Calculated properties

* BNaO2 (space group R-3c, No. 167): BEEF-vdW computed band gap 4.35 eV